With PBEsol ΔSCF on HSE06 geometries, we obtain for a C atom (bonded to 3 Si at 1.80 to 1.82 Å; 1.9 Å from the defect's centre; 3.4 Å into the 4H-SiC from the interface at the C face (000-1) of 4H-SiC) at interstitial H (charge -1; 2.1 Å into the 4H-SiC from the interface at the C face (000-1) of 4H-SiC) in a stack of nitrided SiO2 on the polar faces of 4H-SiC (remark: atoms' shifts narrowly missed their lab check; one small model of the interface) a C 1s core-level shift relative to the same atom in the defect-free structure of -1.84 eV, an initial-state contribution to the C 1s core-level shift relative to the same atom without the defect of -1.65 eV and a final-state relaxation contribution to the C 1s BE shift vs. the same atom with no defect of -0.19 eV.
Calculations on a C atom (bonded to 3 H and N; one of 3 alike) of intact adsorbed AlH3(NMe3) on Ru(0001) slab with H adatoms in threefold fcc sites at full monolayer coverage (surface coverage 0.99 nm⁻²) with PBEsol ΔSCF on r2SCAN+rVV10 geometries (remark: its lab check passed, but had no case like this; the hole is probably overscreened in this small cell; a charge-transfer final state, so the main line may lie higher) yield a BE(C 1s) relative to the Fermi edge with single-line experimental calibration of 286.94 eV.